CuCrF6 in P-1 | r²SCAN+SOC | orbital magnetic moment of copper with spins along [1 −0.20 −0.96] 0.031 Bohr magnetons | orbital magnetic moment of chromium with spins along [1 −0.20 −0.96] -0.024 Bohr magnetons | orbital magnetic moment of copper with spins along [1 0.64 0.71] 0.069 Bohr magnetons | orbital magnetic moment of chromium with spins along [1 0.64 0.71] -0.034 Bohr magnetons
Sc2Pt3Ge2 in Pbam | r2SCAN | bare intraband plasma frequency ħω_p 2.24 eV | minimum Drude plasma frequency over polarization directions 1.55 eV | energy of the lowest plasmon mode 17.17 eV | solar absorptance of an opaque sample 50 % | fraction of daylight transmitted by a 10-nm-thick film 21 % | hyperbolic bandwidth 0.00 eV
Y4Sb3Te in Pm-3m, Mössbauer signal from 121Sb nuclei | r²SCAN+rVV10 | δ(Sb) relative to InSb 1.60 mm/s | eQV_zz(Sb) 0.85 mm/s | antimony electric field gradient (Vzz) -1.94 ×10²¹ V/m² | η of the EFG at Sb 0.00
C6H9Cl3O3 in P2_1 | r²SCAN+rVV10 | density-of-states mass of conduction electrons 9.7 m_e | electron effective density of states (Nc) at 300 K 7.5e+20 per cm³ | gap to the next-higher conduction band 0.00 eV | hole eff. mass 22 m_e | valence band DOS mass 15 m_e | Nv at 300 K 1.5e+21 per cm³
Nb2V3Mo intermetallic in R-3m | r2SCAN | real part of the relative permittivity at 633 nm 3.1 | imaginary part of the dielectric constant at a wavelength of 633 nm 38
BP4S3Br3 in P21/m | r²SCAN+rVV10 | bulk modulus K 13 GPa
Cs2MgNiCl6 in P-3m1 | r²SCAN+U+rVV10 shifted to the HSE06 gap | ordinary refractive index at 589 nm 1.74 | refractive index for 589 nm light polarised parallel to the c-axis 1.75
BaRhIn4 intermetallic in Pmma | r2SCAN | plasma energy ħω_p 3.44 eV | square root of the mean-square Fermi velocity 6.43 ×10⁵ m/s | λ × ρ0 28.1 ×10⁻¹⁶ Ω m² | min. plasma freq. 2.89 eV | maximum plasma frequency 4.05 eV | electrical resistivity times electron mean free path (ρ·λ) for transport along the best axis 20.9 ×10⁻¹⁶ Ω m²
potassium gold iodide K4Au3I in R-3m | r2SCAN | hull distance 52 meV atom⁻¹ | cohesive energy Ec 2.49 eV/atom | mass per unit volume 5.51 g/cm^3 | formation energy E_f calculated with spin–orbit coupling (SOC) -0.578 eV/atom
strontium silver aluminum silicide SrAg2AlSi in Imm2 | r2SCAN | DOS(EF) 0.39 per eV per atom
iron nickel silicide FeNi9Si2 in P4/mmm | r2SCAN | 3d-projected local density of states at the Fermi level per eV per iron atom 0.088 | 3d-projected local density of states at the Fermi level per eV per nickel atom 0.54 | 3p-projected local density of states at the Fermi level per eV per silicon atom 0.12
lithium silver uranium bromide Li2AgUBr8 in P-1 | r²SCAN+U | largest on-site spin moment (sphere-integrated) 1.28 Bohr magnetons
potassium indium gallium iodide KInGa2I4 in P2/m | r²SCAN+rVV10 | density-of-states mass of conduction electrons 0.36 m_e | electron effective density of states (Nc) at 300 K 5.4e+18 per cm³ | gap to the next-higher conduction band 0.16 eV | hole eff. mass 0.27 m_e | valence band DOS mass 0.36 m_e | Nv at 300 K 5.4e+18 per cm³
titanium tantalum silicide TiTaSi in Fddd | r2SCAN | bulk modulus K 190 GPa
NiCoSb2S2 in P21 | r2SCAN | saturation magnetic polarisation Js 0.11 T | spin polarization P at the Fermi energy 99 %
Pd4Pt3Ga intermetallic in C2/m | r2SCAN | minimum Pt–Ga interatomic distance 2.60 Å | shortest Pd–Pd distance 2.73 Å | minimum Pd–Pt interatomic distance 2.74 Å